Simulation summary

Task: estimate the r2SCAN+U result for Ba2MnScO6 in Fm-3m, no. 225.
Answer: imaginary part of the dielectric constant due to interband transitions at 0.5 eV 3.1, imaginary part of the dielectric constant due to interband transitions at 0.75 eV 1.4, imaginary part of the dielectric constant due to interband transitions at 1 eV 0.35, imaginary part of the dielectric constant due to interband transitions at 1.25 eV 0.14, imaginary part of the dielectric constant due to interband transitions at 1.5 eV 0.18 and imaginary part of the dielectric constant due to interband transitions at 2 eV 0.31

Q: What does DFT (r2SCAN) give for Mn11Si5 in Pm-3m?
A: The imaginary part of the dielectric constant due to interband transitions at 3 eV is 24 and the imaginary part of the dielectric constant due to interband transitions at 5 eV is 8.1.

Q: What does DFT (r2SCAN) give for YGe in Pnma?
A: The imaginary part of the dielectric constant due to interband transitions at 0.5 eV is 12, the imaginary part of the dielectric constant due to interband transitions at 0.75 eV is 22, the imaginary part of the dielectric constant due to interband transitions at 1 eV is 26, the imaginary part of the dielectric constant due to interband transitions at 1.25 eV is 14, the imaginary part of the dielectric constant due to interband transitions at 1.5 eV is 11 and the imaginary part of the dielectric constant due to interband transitions at 2 eV is 13.

Q: What does DFT (r2SCAN) give for BaNbRhAs2 in I-4m2?
A: The imaginary part of the dielectric constant due to interband transitions at 0.5 eV is 21, the imaginary part of the dielectric constant due to interband transitions at 0.75 eV is 12, the imaginary part of the dielectric constant due to interband transitions at 1 eV is 14, the imaginary part of the dielectric constant due to interband transitions at 1.25 eV is 15, the imaginary part of the dielectric constant due to interband transitions at 1.5 eV is 15 and the imaginary part of the dielectric constant due to interband transitions at 2 eV is 12.

Q: What does r2SCAN+rVV10 give for B1 PrAs?
A: The imaginary part of the dielectric constant due to interband transitions at 3 eV is 9.2 and the imaginary part of the dielectric constant due to interband transitions at 5 eV is 9.4.

Task: estimate the DFT (r2SCAN) result for Y2PdPtIn4 in Amm2, no. 38.
Answer: imaginary part of the dielectric constant due to interband transitions at 0.5 eV 45, imaginary part of the dielectric constant due to interband transitions at 0.75 eV 29, imaginary part of the dielectric constant due to interband transitions at 1 eV 29, imaginary part of the dielectric constant due to interband transitions at 1.25 eV 24, imaginary part of the dielectric constant due to interband transitions at 1.5 eV 24 and imaginary part of the dielectric constant due to interband transitions at 2 eV 20

Task: estimate the r2SCAN+rVV10 result for La4SnTe3 in I4/mmm, no. 139.
Answer: imaginary part of the dielectric constant due to interband transitions at 3 eV 5.6 and imaginary part of the dielectric constant due to interband transitions at 5 eV 8.0

Task: estimate the DFT (r2SCAN) result for LaMgAuGa2 in Imm2, no. 44.
Answer: imaginary part of the dielectric constant due to interband transitions at 3 eV 14 and imaginary part of the dielectric constant due to interband transitions at 5 eV 6.4

Q: What does DFT (r2SCAN) give for Au4In2SnSb in Fmmm, no. 69?
A: The imaginary part of the dielectric constant due to interband transitions at 0.5 eV is 113, the imaginary part of the dielectric constant due to interband transitions at 0.75 eV is 47, the imaginary part of the dielectric constant due to interband transitions at 1 eV is 24, the imaginary part of the dielectric constant due to interband transitions at 1.25 eV is 20, the imaginary part of the dielectric constant due to interband transitions at 1.5 eV is 26 and the imaginary part of the dielectric constant due to interband transitions at 2 eV is 25.

Q: What does DFT (r2SCAN) give for MgZnGa2 in Cmcm, no. 63?
A: The imaginary part of the dielectric constant due to interband transitions at 0.5 eV is 68, the imaginary part of the dielectric constant due to interband transitions at 0.75 eV is 50, the imaginary part of the dielectric constant due to interband transitions at 1 eV is 43, the imaginary part of the dielectric constant due to interband transitions at 1.25 eV is 41, the imaginary part of the dielectric constant due to interband transitions at 1.5 eV is 51 and the imaginary part of the dielectric constant due to interband transitions at 2 eV is 41.

Q: What does DFT (r2SCAN) give for defect pyrochlore PbSnO3?
A: The imaginary part of the dielectric constant due to interband transitions at 0.5 eV is 4.0, the imaginary part of the dielectric constant due to interband transitions at 0.75 eV is 3.3, the imaginary part of the dielectric constant due to interband transitions at 1 eV is 4.5, the imaginary part of the dielectric constant due to interband transitions at 1.25 eV is 4.7, the imaginary part of the dielectric constant due to interband transitions at 1.5 eV is 2.8 and the imaginary part of the dielectric constant due to interband transitions at 2 eV is 1.7.

Task: estimate the DFT (r2SCAN) result for NbCoNiZn in F-43m, no. 216.
Answer: imaginary part of the dielectric constant due to interband transitions at 0.5 eV 16, imaginary part of the dielectric constant due to interband transitions at 0.75 eV 21, imaginary part of the dielectric constant due to interband transitions at 1 eV 20, imaginary part of the dielectric constant due to interband transitions at 1.25 eV 22, imaginary part of the dielectric constant due to interband transitions at 1.5 eV 29 and imaginary part of the dielectric constant due to interband transitions at 2 eV 33

Task: estimate the DFT (r2SCAN) result for Y3PdAg2In3 in P-62m, no. 189.
Answer: imaginary part of the dielectric constant due to interband transitions at 3 eV 15 and imaginary part of the dielectric constant due to interband transitions at 5 eV 6.6

Task: estimate the DFT (r2SCAN) result for SrCu2Ga2 in I4/mmm, no. 139.
Answer: imaginary part of the dielectric constant due to interband transitions at 0.5 eV 36, imaginary part of the dielectric constant due to interband transitions at 0.75 eV 32, imaginary part of the dielectric constant due to interband transitions at 1 eV 28, imaginary part of the dielectric constant due to interband transitions at 1.25 eV 31, imaginary part of the dielectric constant due to interband transitions at 1.5 eV 35 and imaginary part of the dielectric constant due to interband transitions at 2 eV 13

Q: What does DFT (r2SCAN) give for Ti4C2BiS in P-6m2, no. 187?
A: The imaginary part of the dielectric constant due to interband transitions at 0.5 eV is 51, the imaginary part of the dielectric constant due to interband transitions at 0.75 eV is 42, the imaginary part of the dielectric constant due to interband transitions at 1 eV is 36, the imaginary part of the dielectric constant due to interband transitions at 1.25 eV is 25, the imaginary part of the dielectric constant due to interband transitions at 1.5 eV is 22 and the imaginary part of the dielectric constant due to interband transitions at 2 eV is 17.

Task: estimate the DFT (r2SCAN) result for Hf3PdAl3Si2 in P-62m, no. 189.
Answer: imaginary part of the dielectric constant due to interband transitions at 0.5 eV 63, imaginary part of the dielectric constant due to interband transitions at 0.75 eV 41, imaginary part of the dielectric constant due to interband transitions at 1 eV 36, imaginary part of the dielectric constant due to interband transitions at 1.25 eV 30, imaginary part of the dielectric constant due to interband transitions at 1.5 eV 27 and imaginary part of the dielectric constant due to interband transitions at 2 eV 23

Q: What does DFT (r2SCAN) give for Sr2Pd4Sb3 in Cmce, no. 64?
A: The imaginary part of the dielectric constant due to interband transitions at 3 eV is 10 and the imaginary part of the dielectric constant due to interband transitions at 5 eV is 7.1.

Task: estimate the DFT (r2SCAN) result for Ta4NiIr in I422.
Answer: imaginary part of the dielectric constant due to interband transitions at 0.5 eV 76, imaginary part of the dielectric constant due to interband transitions at 0.75 eV 52, imaginary part of the dielectric constant due to interband transitions at 1 eV 47, imaginary part of the dielectric constant due to interband transitions at 1.25 eV 42, imaginary part of the dielectric constant due to interband transitions at 1.5 eV 36 and imaginary part of the dielectric constant due to interband transitions at 2 eV 26

Task: estimate the DFT (r2SCAN) result for Ca3InGa3 in C2/m, no. 12.
Answer: imaginary part of the dielectric constant due to interband transitions at 0.5 eV 37, imaginary part of the dielectric constant due to interband transitions at 0.75 eV 29, imaginary part of the dielectric constant due to interband transitions at 1 eV 20, imaginary part of the dielectric constant due to interband transitions at 1.25 eV 24, imaginary part of the dielectric constant due to interband transitions at 1.5 eV 27 and imaginary part of the dielectric constant due to interband transitions at 2 eV 19

Q: What does DFT (r2SCAN) give for MgTiPd14 in P4/mmm, no. 123?
A: The imaginary part of the dielectric constant due to interband transitions at 0.5 eV is 91, the imaginary part of the dielectric constant due to interband transitions at 0.75 eV is 64, the imaginary part of the dielectric constant due to interband transitions at 1 eV is 55, the imaginary part of the dielectric constant due to interband transitions at 1.25 eV is 40, the imaginary part of the dielectric constant due to interband transitions at 1.5 eV is 38 and the imaginary part of the dielectric constant due to interband transitions at 2 eV is 26.

Task: estimate the DFT (r2SCAN) result for Ti4Ir5In in P4/mmm, no. 123.
Answer: imaginary part of the dielectric constant due to interband transitions at 0.5 eV 53, imaginary part of the dielectric constant due to interband transitions at 0.75 eV 38, imaginary part of the dielectric constant due to interband transitions at 1 eV 27, imaginary part of the dielectric constant due to interband transitions at 1.25 eV 17, imaginary part of the dielectric constant due to interband transitions at 1.5 eV 14 and imaginary part of the dielectric constant due to interband transitions at 2 eV 18

Task: estimate the DFT (r2SCAN) result for Y2RhGa6 in P-3m1, no. 164.
Answer: imaginary part of the dielectric constant due to interband transitions at 3 eV 17 and imaginary part of the dielectric constant due to interband transitions at 5 eV 9.8

Q: What does DFT (r2SCAN) give for CuInO3 in R3m, no. 160?
A: The imaginary part of the dielectric constant due to interband transitions at 0.5 eV is 5.7, the imaginary part of the dielectric constant due to interband transitions at 0.75 eV is 3.8, the imaginary part of the dielectric constant due to interband transitions at 1 eV is 3.0, the imaginary part of the dielectric constant due to interband transitions at 1.25 eV is 9.6, the imaginary part of the dielectric constant due to interband transitions at 1.5 eV is 10 and the imaginary part of the dielectric constant due to interband transitions at 2 eV is 4.2.

Task: estimate the DFT (r2SCAN) result for CaLa2Pd4As4 in Pmmm.
Answer: imaginary part of the dielectric constant due to interband transitions at 3 eV 14 and imaginary part of the dielectric constant due to interband transitions at 5 eV 7.9

Q: What does DFT (r2SCAN) give for SrNiRhGa2 in I-4m2, no. 119?
A: The imaginary part of the dielectric constant due to interband transitions at 3 eV is 8.6 and the imaginary part of the dielectric constant due to interband transitions at 5 eV is 4.1.

Task: estimate the DFT (r2SCAN) result for Co3Al in Pm-3m.
Answer: imaginary part of the dielectric constant due to interband transitions at 3 eV 10 and imaginary part of the dielectric constant due to interband transitions at 5 eV 6.9

Q: What does r2SCAN+rVV10 give for Ba5GaBr5 in C2/m, no. 12?
A: The imaginary part of the dielectric constant due to interband transitions at 0.5 eV is 11, the imaginary part of the dielectric constant due to interband transitions at 0.75 eV is 8.4, the imaginary part of the dielectric constant due to interband transitions at 1 eV is 6.8, the imaginary part of the dielectric constant due to interband transitions at 1.25 eV is 5.9, the imaginary part of the dielectric constant due to interband transitions at 1.5 eV is 4.8 and the imaginary part of the dielectric constant due to interband transitions at 2 eV is 3.5.

Task: estimate the DFT (r2SCAN) result for SrNi6Ga4 in P-6m2, no. 187.
Answer: imaginary part of the dielectric constant due to interband transitions at 3 eV 9.3 and imaginary part of the dielectric constant due to interband transitions at 5 eV 6.3

Task: estimate the DFT (r2SCAN) result for Sc2Ir3In in P-3m1, no. 164.
Answer: imaginary part of the dielectric constant due to interband transitions at 3 eV 9.4 and imaginary part of the dielectric constant due to interband transitions at 5 eV 14

Task: estimate the DFT (r2SCAN) result for Mg3Zn9Ga2 in Immm.
Answer: imaginary part of the dielectric constant due to interband transitions at 0.5 eV 147, imaginary part of the dielectric constant due to interband transitions at 0.75 eV 106, imaginary part of the dielectric constant due to interband transitions at 1 eV 73, imaginary part of the dielectric constant due to interband transitions at 1.25 eV 47, imaginary part of the dielectric constant due to interband transitions at 1.5 eV 37 and imaginary part of the dielectric constant due to interband transitions at 2 eV 28

Q: What does DFT (r2SCAN) give for CaYCuAu in Amm2, no. 38?
A: The imaginary part of the dielectric constant due to interband transitions at 3 eV is 6.9 and the imaginary part of the dielectric constant due to interband transitions at 5 eV is 3.9.

Task: estimate the DFT (r2SCAN) result for SrMg6Sn6 in Immm, no. 71.
Answer: imaginary part of the dielectric constant due to interband transitions at 0.5 eV 81, imaginary part of the dielectric constant due to interband transitions at 0.75 eV 47, imaginary part of the dielectric constant due to interband transitions at 1 eV 37, imaginary part of the dielectric constant due to interband transitions at 1.25 eV 30, imaginary part of the dielectric constant due to interband transitions at 1.5 eV 30 and imaginary part of the dielectric constant due to interband transitions at 2 eV 33